DFT results

According to transition-state theory on r²SCAN+rVV10, the reaction [C2H6N]* + MoO2Cl2 → Cl* + [C2H6N]MoO2Cl at a full inhibitor layer of (dimethylamino)trimethylsilane (bound by SiMe3(NMe2) + F* → C2H6N* + SiC3H9F; 2.5 per nm²), less one molecule per cell, on a-HfO₂ with 6.7 F/nm² (in-plane cell area 1.19 nm², pressure of the gas 10 Pa) (remark: not checked against measurements; one patch of a glass that a learned potential made; the slab has a lower form; with estimated vibrations) has a log10 of the prefactor of the reaction from the adsorbed state in s⁻¹ (400 °C) of 13.2 and a log10 of the rate constant of the reaction from the adsorbed state in s⁻¹ (400 °C) of -3.5.
At the rev-vdW-DF2//r²SCAN+rVV10 level, the reaction MoCl5 → MoCl4* + Cl* at a full inhibitor layer of acetone (bound by acetone → C3H5O* + ½ H2; 4.7 per nm²) on bare W(110) (1.48 nm² cell) (remark: not checked against measurements; an unconfirmed saddle; the inhibitors move aside, over an unknown barrier) shows a transition-state energy (relative to the separated reactants) of -0.91 eV and a shift of the transition-state energy by the inhibitor (inhibited less uninhibited surface, each at its best site) of 5.22 eV.
At the optB88-vdW//r²SCAN+rVV10 level, tetrakis(dimethylamido)hafnium adsorbed on a full inhibitor layer of phenol (bound by phenol → C6H5O* + ½ H2; 2.5 per nm²), less one molecule per cell, on clean ruthenium (0001) surface (1.57 nm² of surface per supercell) (remark: not checked against measurements) shows a molecular adsorption energy (negative if bound) of -1.20 eV.
At the ωB97M-V//r²SCAN+rVV10 level, the reaction N-H* + Ru(PhEt)(Et-chd) → N-Ru(Et-chd)(PhEt·H)* (Ru(PhEt)(Et-chd) = (1-ethyl-1,4-cyclohexadiene)(ethylbenzene)ruthenium) on a-Si₃N₄ (F: 4.3 nm⁻², NH: 4.3 nm⁻²) (1.16 nm² of surface per supercell) (remark: not checked against measurements; its edge-sharing tetrahedra may be unusually reactive; one patch of a glass that a learned potential made; the slab has a lower form) shows a reaction energy (from the separated reactants to the adsorbed products, with the surface annealed) of -0.16 eV.
According to r²SCAN+rVV10, the reaction Ir(acac)3 → IrC5H7O2* + C5H7O2* + C5H7O2* (in which further bonds part too; Ir(acac)3 = tris(acetylacetonato)iridium) on clean (100)-oriented TiN surface (1.78 nm² of surface per supercell) (remark: not checked against measurements; other bonds change too) has a reaction energy (from the separated reactants to the adsorbed products, with the surface annealed) of -5.56 eV.
According to r²SCAN+rVV10, the reaction O-H* + AlHMe2 → O-AlHMe* + CH4 (AlHMe2 = hydridodimethylaluminium) at a full inhibitor layer of (dimethylamino)trimethylsilane (bound by SiMe3(NMe2) + H* → SiC3H9* + C2H7N; 2.8 per nm²) on amorphous SiO2 with 4.1 OH per nm² (1.45 nm² cell) (remark: not checked against measurements; one patch of a glass that a learned potential made; the slab has a lower form) has a transition-state energy (relative to the separated reactants) of 0.05 eV, an activation barrier (from the adsorbed state) of 0.85 eV, a shift of the transition-state energy by the inhibitor (inhibited less uninhibited surface, each at its best site) of 1.08 eV, a reaction energy (from the separated reactants to the adsorbed products) of -1.95 eV and a reaction energy (from the separated reactants to the separated products) of -2.06 eV.
According to optB88-vdW//r²SCAN+rVV10, the reaction HfCp(NMe2)3 → Hf(NMe2)3* + C5H5* (HfCp(NMe2)3 = (cyclopentadienyl)tris(dimethylamido)hafnium) on clean iridium (111) surface (1.02 nm² of surface per supercell) (remark: r2SCAN+rVV10 missed its lab check on barriers; crowded by its periodic images) has a transition-state energy (relative to the separated reactants) of -1.46 eV.
According to transition-state theory on rev-vdW-DF2//r²SCAN+rVV10, the reaction C8H18O3P* + H2 → OctPO3H2 + H* at a full inhibitor layer of octylphosphonic acid (bound by OctPO3H2 → PC8H18O3* + ½ H2; 5.4 per nm²) on clean copper (111) surface (in-plane cell area 1.48 nm², pressure of the gas 10 Pa) (remark: r2SCAN+rVV10 missed its lab check on layers' densities and losses; a higher saddle may lie on the way) has a log10 of the reverse rate constant in s⁻¹ (250 °C) of 8.5 and a log10 of the reaction probability per collision (250 °C) of -12.0.
According to transition-state theory on rev-vdW-DF2//r²SCAN+rVV10, the reaction HfCp2Me2 → Hf(C5H5)2Me* + Me* (HfCp2Me2 = bis(cyclopentadienyl)dimethylhafnium) on wurtzite CoO(0001) with 5.7 bridging OH per nm² (a model of cobalt's native oxide) (1.40 nm² cell, gas at 10 Pa) (remark: this method missed its lab check on sticking probabilities; a lower path may exist; this method nearly closes the oxide's gap) has a log10 of the rate constant of the reaction from the adsorbed state in s⁻¹ (250 °C) of 8.2.
At the transition-state theory on r²SCAN+rVV10 level, the reaction HfCl4 → HfCl3* + Cl* at a full inhibitor layer of (dimethylamino)trimethylsilane (bound by SiMe3(NMe2) → SiMe3(NMe2)*; 0.9 per nm²) on a-Al₂O₃ with 7.2 F/nm² (in-plane cell area 1.11 nm², pressure of the gas 10 Pa) (remark: not checked against measurements; from a constrained structure, not a true saddle; one patch of a glass that a learned potential made; the product can fall back, so it assumes a further step that takes 1 s; the slab has a lower form; with estimated vibrations) shows a log10 of the net rate per site in s⁻¹, ignoring competing reactions (150 °C) of -1.2, a log10 of the net rate per site in s⁻¹, ignoring competing reactions (250 °C) of -1.6 and a log10 of the net rate per site in s⁻¹, ignoring competing reactions (350 °C) of -3.5.
At the optB88-vdW//r²SCAN+rVV10 level, the reaction MoCl5 → MoCl4* + Cl* at a full inhibitor layer of ethanol (bound by EtOH → C2H5O* + H*; 5.1 per nm²) on bare C54 TiSi₂(001) surface (1.57 nm² of surface per supercell) (remark: not checked against measurements; the inhibitors move aside, over an unknown barrier; the slab has a lower form; the top may be a constrained point on the way into the layer) shows a transition-state energy (relative to the separated reactants) of -0.87 eV and a shift of the transition-state energy by the inhibitor (inhibited less uninhibited surface, each at its best site) of 5.93 eV.
According to optB88-vdW//r²SCAN+rVV10, the reaction Ru(PhEt)(Et-chd) → Ru(PhEt)* + Et-chd (Ru(PhEt)(Et-chd) = (1-ethyl-1,4-cyclohexadiene)(ethylbenzene)ruthenium) on amorphous InGaZnO₄ with 6.9 OH per 100 Å² of surface (1.16 nm² of surface per supercell) (remark: r2SCAN+rVV10 missed its lab check on barriers; a lower path may exist; crowded by its periodic images; one patch of a glass that a learned potential made; the saddle may be that of another motion; the slab has a lower form) has an activation barrier (from the adsorbed state) of 1.54 eV.
According to optB88-vdW//r²SCAN+rVV10, the reaction [C6H13S]* + MoCl5 → Cl* + [C6H13S]MoCl4* at a full inhibitor layer of hexanethiol (bound by HexSH → C6H13S* + ½ H2; 5.9 per nm²) on clean molybdenum (110) surface (1.54 nm² of surface per supercell) (remark: not checked against measurements) has a reaction energy (from the separated reactants to the adsorbed products) of -0.67 eV and a reaction energy (from the separated reactants to the separated products) of 0.95 eV.
At the optB88-vdW//r²SCAN+rVV10 level, RuO4 adsorbed on GaN(0001) with 3/4 ML OH and 1/4 ML H₂O on the top-layer Ga atoms (1.05 nm² of surface per supercell) (remark: not checked against measurements; the polar slab has an unscreened field; the slab has a lower form) shows a molecular adsorption energy (negative if bound) of -0.44 eV.